DFT results

AM05 run on NiSc2P (space group Amm2) finished: average DOS within approximately ±0.2 eV of the Fermi level = 0.764 states/eV per atom, Fermi velocity averaged over the Fermi surface = 2.360 10⁵ m/s
DFT (PBEsol) run on Al5IrTi (space group P4/mmm) finished: wavenumber of the lowest-lying optical phonon at the Brillouin zone centre (negative if imaginary) = 142.4 cm^-1